Compound; Space group; System; Functional; Remark; Surface energy [J/m²]; lab value
PdNiSi2; P21/m; (010) surface, 5.1 Å thick film; r2SCAN meta-GGA; doubtful: it includes the strain energy of another functional's geometry; 1.54; -
YN; Fm-3m; (001) surface, 12.1 Å film; DFT-LDA; -; 1.24; -
HfSnO4; Cmmm; (010) surface, 3.4 Å thick film; PET-OMat-S (machine-learned potential); -; 1.87; -
alpha-PbO2-type germania; -; (001) surface, 9.6 Å thick film; SCAN; doubtful: it includes the strain energy of another functional's geometry; 1.68; -
CoNiSi4; P4/mmm; (101) surface, 6.2 Å film; PET-OMAD-S (machine-learned potential); -; 1.50; -
GeSiO4; Cmmm; (100) surface, 12.3 Å film; PW91; doubtful: it includes the strain energy of another functional's geometry; 1.00; -
LaRh2B2C; I4/mmm; (100) surface, 5.8 Å thick film; PET-MAD-S 1.6 (machine-learned potential); -; 1.97; -
Mn3Pt; P63/mmc; (0001) surface, 6.0 Å film; DFT (PBEsol); doubtful; 3.08; -
CoPtNi; P3m1; (11-20) surface, 6.6 Å film; SevenNet-l3i5 (machine-learned potential); -; 1.93; -
α-cadmium sulphate; Pmn21; (100) surface, 9.8 Å thick film; SevenNet-0 (machine-learned potential); -; 0.30; -
KMnP; P4/nmm; (100) surface, 9.5 Å thick film; SevenNet-0 (machine-learned potential); not the ground state; 0.58; -
zinc-blende AlAs; F-43m; (110) surface, 14.1 Å film; MS2; doubtful: it includes the strain energy of another functional's geometry; 0.90; -
gold; Im-3m; (111) surface, 17.8 Å thick film; PBE+D3; doubtful: it includes the strain energy of another functional's geometry; 1.63; Au (Fm-3m): mean surface energy = 1.41 J/m² (at melting point, in vacuum, zero creep)
WNi4; I4/m; (001) surface, 7.1 Å thick film; MACE-MPA-0 (machine-learned potential); -; 3.09; -
ilmenite lithium niobate; -; (11-20) surface, 5.2 Å thick film; DFT (PBE); doubtful: it includes the strain energy of another functional's geometry; 0.43; -
cupric oxide; P42/mmc; (101) surface, 10.2 Å thick film; PET-OMat-S (machine-learned potential); -; 0.67; -
body-centered tetragonal indium; -; (100) surface, 6.7 Å thick film; PET-OMAD-S (machine-learned potential); doubtful; 0.49; In (I4/mmm): mean surface energy = 0.63 J/m² (generally measured just below melting point)
wurtzite gallium phosphide; P63mc; (10-10) surface, 13.2 Å thick film; DFT-LDA; -; 0.86; GaP (zinc-blende, F-43m): surface energy = 1.9 J/m² ((110) face)
CaCu2Si2; I4/mmm; (100) surface, 6.1 Å thick film; DFT-LDA; doubtful: it includes the strain energy of another functional's geometry; 1.48; -
NiCuAl; F-43m; (110) surface, 7.9 Å film; DFT-LDA; doubtful: it includes the strain energy of another functional's geometry; 1.58; -
ordered Sn0.5Ge0.5O2; Cmmm; (100) surface, 13.1 Å thick film; rigid-ion Morse (force field); -; 2.10; -
GaAl; Aem2; (100) surface, 4.6 Å film; LDA (VWN); doubtful: it includes the strain energy of another functional's geometry; 0.89; -
AuInSn2; P4/mmm; (110) surface, 9.7 Å thick film; PET-OMat-S (machine-learned potential); -; 0.33; -
ordered Hf0.5Ti0.5Si; Pmn21; (100) surface, 3.7 Å thick film; PET-OMAD-S (machine-learned potential); -; 2.12; -